Calculated properties

We ran DFT-HSE06 on F on N's site next to Mn on Ga's site in wurtzite GaN [P63mc] (charge +1, spin 5/2, about Cs symmetry, nucleus: Ga with 4 N at 1.90 to 1.97 Å, 3.2 Å from the atom with the most spin, mean of 2 alike) (remark: the isotropic part lacks core polarization) and found that its principal ⁶⁹Ga hyperfine value (smallest in size) is 9.77 MHz, its principal ⁶⁹Ga hyperfine value (middle in size) is 10.5 MHz and its principal ⁶⁹Ga hyperfine value (largest in size) is 12.3 MHz.
When the lithium–lithium complex (Li_Ga–Li_Ga) in monoclinic Ga2O3 (charge -1, spin 1/2, on the Ga site with 4 O at a mean 1.84 Å and the Ga site with 4 O at a mean 1.84 Å, about C2 symmetry, nucleus: Ga with 4 O at 1.83 to 1.86 Å, 1.84 Å from the atom with the most spin, mean of 2 alike) is calculated with DFT-HSE06 (remark: the isotropic part lacks core polarization), the principal ⁶⁹Ga hyperfine value (smallest in size) is -63.6 MHz, the principal ⁶⁹Ga hyperfine value (middle in size) is -66.8 MHz and the principal ⁶⁹Ga hyperfine value (largest in size) is -67.8 MHz.